{"compound": "cubic ScHfCo4", "space_group": "F-43m, No. 216", "method": "PBEsol, quasi-harmonic to first order", "orientationally averaged linear TEC α at T = 300 K (GGA-PBEsol) [ppm/°C]": 9.2, "average linear thermal expansion coefficient from 300 to 1000 K calculated with PBEsol [ppm/°C]": 10.1, "GGA-PBEsol mean Grüneisen coefficient at 300 K": 1.75, "PBEsol thermal pressure coefficient at 300 K [MPa/K]": 5.41}
{"compound": "cubic Mg4B6O13", "space_group": "I-43m, No. 217", "method": "PBEsol, quasi-harmonic to first order", "orientationally averaged linear TEC α at T = 300 K (GGA-PBEsol) [ppm/°C]": 3.2, "average linear thermal expansion coefficient from 300 to 1000 K calculated with PBEsol [ppm/°C]": 5.5, "GGA-PBEsol mean Grüneisen coefficient at 300 K": 0.66, "PBEsol thermal pressure coefficient at 300 K [MPa/K]": 1.63}